Simulation summary

Q: What does r2SCAN give for AgBa$_2$O$_3$ in Cmcm, orthorhombic?
A: The magnetization M is 0.00 Bohr magnetons per atom.

Task: estimate the r2SCAN+rVV10 result for K2NiF4-type Ca2GeO4 in I4/mmm.
Answer: magnetization M 0.00 Bohr magnetons per atom

Q: What does r2SCAN+rVV10 give for Na2UTe2O10 in C2/m?
A: The magnetization M is 0.00 Bohr magnetons per atom.

Q: What does r2SCAN+rVV10 give for Ni$_3$MgLaB in P6/mmm, hexagonal?
A: The magnetization M is 0.00 Bohr magnetons per atom.

Task: estimate the r2SCAN result for ZrKCs$_2$OF$_5$ in I4mm, tetragonal.
Answer: magnetization M 0.00 Bohr magnetons per atom

Task: estimate the r2SCAN+rVV10 result for AgBaLi$_3$ in P6$_3$/mmc, hexagonal.
Answer: magnetization M 0.00 Bohr magnetons per atom

Task: estimate the r2SCAN result for GaAu$_{11}$Sr in C2/m, monoclinic.
Answer: magnetization M 0.00 Bohr magnetons per atom

Task: estimate the r2SCAN result for TiAlGa$_{14}$O$_{24}$ in P1, triclinic (remark: the magnetic order is undecided).
Answer: magnetization M 0.02 Bohr magnetons per atom

Q: What does r2SCAN give for Sc$_2$SeS$_2$ in Immm, orthorhombic?
A: The magnetization M is 0.00 Bohr magnetons per atom.

Task: estimate the r2SCAN result for WSc$_{23}$Se$_{24}$S$_{24}$ in P1, triclinic.
Answer: magnetization M 0.00 Bohr magnetons per atom

Q: What does r2SCAN give for Sc6Mg2O in Fm-3m (remark: the magnetic order is undecided)?
A: The magnetization M is 0.12 Bohr magnetons per atom.

Q: What does r2SCAN give for BaLi$_2$GeTe$_4$ in I$\bar{4}$2m, tetragonal?
A: The magnetization M is 0.00 Bohr magnetons per atom.

Q: What does r2SCAN+rVV10 give for SnCrSe$_3$ in R$\bar{3}$, rhombohedral?
A: The magnetization M is 0.60 Bohr magnetons per atom.

Task: estimate the r2SCAN result for Ni$_2$CaF$_6$ in P$\bar{3}$1m, trigonal (remark: the magnetic order is undecided).
Answer: magnetization M 0.44 Bohr magnetons per atom

Task: estimate the r2SCAN+U result for Ni$_4$Y$_7$SbF$_{32}$ in Cm, monoclinic (remark: the magnetic order is undecided).
Answer: magnetization M 0.00 Bohr magnetons per atom

Task: estimate the r2SCAN result for Sc16MnAl47 in I4/mmm.
Answer: magnetization M 0.06 Bohr magnetons per atom

Task: estimate the r2SCAN result for La$_3$O$_7$P in C2/m, monoclinic.
Answer: magnetization M 0.00 Bohr magnetons per atom

Q: What does r2SCAN give for CdIn4Sb4Se in Cm?
A: The magnetization M is 0.00 Bohr magnetons per atom.

Task: estimate the r2SCAN+U result for MnCa$_4$F$_{10}$ in R$\bar{3}$m, rhombohedral.
Answer: magnetization M 0.00 Bohr magnetons per atom

Task: estimate the r2SCAN result for Ba3SnO5 in Amm2.
Answer: magnetization M 0.00 Bohr magnetons per atom

Task: estimate the r2SCAN result for Nb$_4$Ti$_3$Ba$_2$O$_{18}$ in P2$_1$/c, monoclinic.
Answer: magnetization M 0.00 Bohr magnetons per atom

Task: estimate the r2SCAN result for SnAl$_2$Au$_2$ in P6$_3$/mmc, hexagonal.
Answer: magnetization M 0.00 Bohr magnetons per atom

Q: What does HSE06+D3 give for GaZnAsS in R3m, rhombohedral?
A: The magnetization M is 0.00 Bohr magnetons per atom.

Q: What does r2SCAN+rVV10 give for In$_7$PtAs$_8$S$_{32}$ in C2, monoclinic (remark: the magnetic order is undecided)?
A: The magnetization M is 0.02 Bohr magnetons per atom.